crystal, symmetry, theory, result
SrMo2(PO4)3, "P-1, #2", r2SCAN+U, "electrons per atom (filled shells, Mo 4d) 3.8; band centre from the valence band top (filled shells, Mo 4d) -3.30 eV; electrons per atom (filled shells, P 3p) 1.0; band centre from the valence band top (filled shells, P 3p) -6.42 eV; electrons per atom (filled shells, O 2p) 5.0; band centre from the valence band top (filled shells, O 2p) -4.23 eV"
Pb5SnCl12, "C2/m, #12", r2SCAN+rVV10, "electrons per atom (filled shells, Cl 3p) 5.5; band centre from the valence band top (filled shells, Cl 3p) -2.42 eV"